r2SCAN+rVV10 predicts that BaAgS5 (C2/c) has an unscreened plasma frequency of 1.02 eV, a r.m.s. Fermi speed of 2.72 ×10⁵ m/s, a resistivity–mean free path product (ρλ) of 142 ×10⁻¹⁶ Ω m², a minimum plasma frequency of 0.40 eV, a largest principal value of ωp of 1.60 eV and a ρλ along the most favorable axis of 62.7 ×10⁻¹⁶ Ω m². r²SCAN predicts that Ca2CoC (I-42d) has an unscreened plasma frequency of 0.52 eV, a r.m.s. Fermi speed of 1.56 ×10⁵ m/s, a resistivity–mean free path product (ρλ) of 300 ×10⁻¹⁶ Ω m², a minimum plasma frequency of 0.47 eV, a largest principal value of ωp of 0.54 eV and a ρλ along the most favorable axis of 276 ×10⁻¹⁶ Ω m².